ωB97M-V//r²SCAN+rVV10 predicts that the reaction In* + 3 F* + iPrOH(g) → In vacancy + InF2(OiPr)(g) + HF(g) at a top In atom (originally bonded to 6 F) on InF3 (01-12) (in-plane supercell area: 1.17 nm2) (remark: r2SCAN+rVV10 missed its lab check on which materials etch) has an overall reaction energy per atom removed of 5.07 eV. r²SCAN+rVV10 gives the etch reaction LaCl3(s) + 3 CH3COOH(g) → La(CH3COO)3(g) + 3 HCl(g) of crystalline LaCl3 (P63/m) an overall reaction energy per atom removed of 3.06 eV. r²SCAN+rVV10 predicts that the reaction Co* + 2 F* + 2 Sn(acac)2(g) → Co vacancy + Co(acac)2(g) + 2 SnF(acac)(g) at a top Co atom (originally bonded to 5 F) on CoF2 (110) (in-plane supercell area: 1.25 nm2) (remark: this method missed its lab check on which materials etch; another spin state is close in energy) has an overall reaction energy per atom removed of 2.40 eV. rev-vdW-DF2//r²SCAN+rVV10 predicts that the reaction Mg* + 2 Cl* + 2 Hdmae(g) → Mg vacancy + Mg(dmae)2(g) + 2 HCl(g) (dmae = 2-dimethylaminoethoxide) at a top Mg atom (originally bonded to 5 Cl) on MgCl2(10-14) (1.56 nm² cell) (remark: r2SCAN+rVV10 missed its lab check on which materials etch) has an overall reaction energy per atom removed of 3.32 eV. rev-vdW-DF2//r²SCAN+rVV10 gives the reaction Sn* + 4 F* + 2 NMe3(g) → Sn vacancy + SnF4(NMe3)2(g) at a top Sn atom (originally bonded to 6 F) on SnF4 (001) (in-plane supercell area: 1.65 nm2) (remark: not checked against measurements) an overall reaction energy per atom removed of 0.64 eV. r²SCAN+rVV10 predicts that the reaction Sc* + 3 F* + 2 Hacnac(g) → Sc vacancy + ScF(acnac)2(g) + 2 HF(g) (acnac = 4-iminopent-2-en-2-olate) at a top Sc atom (originally bonded to 5 F) on (100) ScF3 at the fivefold site (in-plane supercell area: 1.62 nm2) (remark: this method missed its lab check on which materials etch; includes a rearrangement of the surface; the vacancy's form may be peculiar to r2SCAN+rVV10) has an overall reaction energy per atom removed of 4.76 eV. RPBE//r²SCAN+rVV10 predicts that the etch reaction GaF3(s) + 3 iPrOH(g) → Ga(OiPr)3(g) + 3 HF(g) of bulk GaF3 (R-3c) (remark: only r2SCAN+rVV10 has a lab check's verdict) has an overall reaction energy per atom removed of 2.14 eV. ωB97M-V//r²SCAN+rVV10 gives the reaction Ga* + 3 HCl(g) + CH3CN(g) → Ga vacancy holding 3 H + GaCl3(CH3CN)(g) at a top Ga atom (originally bonded to 3 O) on bare (010) surface of β-Ga2O3 (in-plane supercell area: 1.37 nm2) (remark: not checked against measurements; the surface is metastable, as it has a lower form) an overall reaction energy per atom removed of -4.81 eV. r²SCAN+rVV10 predicts that the reaction Zn* + 2 F* + 2 Htfac(g) → Zn vacancy + Zn(tfac)2(g) + 2 HF(g) (tfac = trifluoroacetylacetonate) at a top Zn atom (originally bonded to 5 F) on ZnF2(110) (1.65 nm² cell) (remark: this method missed its lab check on which materials etch) has an overall reaction energy per atom removed of 2.86 eV. RPBE//r²SCAN+rVV10 gives the reaction Al* + 3 F* + 2 PEt3(g) → AlF3(PEt3)2(g) at the added Al atom (originally bonded to 5 F) on AlF3/α-AlF3(01-12) with one AlF3 unit added (in-plane supercell area: 1.92 nm2) (remark: not checked against measurements) an overall reaction energy per atom removed of 0.27 eV. rev-vdW-DF2//r²SCAN+rVV10 predicts that the reaction Pb* + 2 F* + 2 Sn(acac)2(g) → Pb vacancy + Pb(acac)2(g) + 2 SnF(acac)(g) at a top Pb atom (originally bonded to 7 F) on β-PbF2(111) slab (in-plane supercell area: 1.35 nm2) (remark: r2SCAN+rVV10 missed its lab check on which materials etch; may include a rearrangement of the surface; the vacancy's form may be peculiar to r2SCAN+rVV10) has an overall reaction energy per atom removed of 2.61 eV. HSE06-D3(BJ)//r²SCAN+rVV10 predicts that the reaction Cu* + Cl* + CO(g) → Cu vacancy + CuCl(CO)(g) at a top Cu atom (originally bonded to 3 Cl) on CuCl (110) (in-plane supercell area: 1.60 nm2) (remark: not checked against measurements; the whole slab distorted, so it may not be the real surface) has an overall reaction energy per atom removed of 1.09 eV.